Task: estimate the r²SCAN+rVV10 result for AgBa6N3 (P-1).
Answer: E_hull 32 meV per atom, E_coh 3.66 eV atom⁻¹, density of states at the Fermi level 0.23 per eV per atom, γ_bare 5.3 mJ/(mol K²) and crystal density 5.03 g/cc

Task: estimate the r2SCAN result for FeMgY2 (P4/mmm).
Answer: E_hull 110 meV per atom, density of states at the Fermi level 0.68 per eV per atom and γ_bare 6.40 mJ/(mol K²)

Q: What does r²SCAN+rVV10 give for Ba6I3IrSe2 (C2/m)?
A: The E_hull is 0.0 meV per atom, the E_coh is 4.24 eV atom⁻¹, the crystal density is 5.42 g/cc and the formation energy E_f calculated with spin–orbit coupling (SOC) is -1.663 eV atom⁻¹.

Task: estimate the r2SCAN result for Na4PaNp3N8 (R-3m).
Answer: E_hull 28 meV per atom